Simulation summary

Compound	Symmetry	Functional	Remark	Result	measured
Li₂In₂SiS₆	Cc	r2SCAN+rVV10	-	density 3.21 g/cm³; energy above competing phases -16 meV/atom; cohesive energy 3.93 eV/atom	density 3.203 g/cm³ (monoclinic, from X-ray cell)
CeHf₃O₈	P1	r²SCAN	-	energy of formation -3.7 eV/atom	-
Ba₄SrO₅	I4/m	r²SCAN	-	electron-phonon coupling λ with 0.1 electrons per atom in r2SCAN 0.29; logarithmic mean energy of the phonons that couple with 0.1 electrons per atom in r2SCAN 20.2 meV; superconducting temperature by anisotropic theory with 0.1 electrons per atom in r2SCAN 0.0 K; superconducting temperature with 0.1 electrons per atom in r2SCAN 0.0 K	-
TbZrPt₆	Fm3̄m	r²SCAN	4f levels left out	calculated band gap 0.0 eV	-
CdSc₂O₄	Fd3̄m	r²SCAN	-	energy of formation -3.1 eV/atom	-
Zr6Co23	Fm-3m	r²SCAN	-	net moment 1.1 μB/atom	-
Mg₂HgCdSe₄	I4̄	r2SCAN+rVV10	-	energy of formation -1.0 eV/atom	-
Sr₄BiAsO	I4mm	Boltzmann equation in r2SCAN+rVV10	-	share of the lattice thermal conductivity that is tunnelling between modes at 300 K by the Boltzmann equation in r2SCAN 6.27 %; ratio of the best direction's lattice thermal conductivity to the worst's at 300 K by the Boltzmann equation in r2SCAN 1.36; lattice thermal conductivity in its worst direction at 300 K by the Boltzmann equation in r2SCAN 1.53 W/(m K); mean width of the phonons, as a share of their frequency, at 300 K by the Boltzmann equation in r2SCAN 2.90 %; mean lattice thermal conductivity in r2SCAN with dispersion forces at 300 K 1.9 W/(m K)	-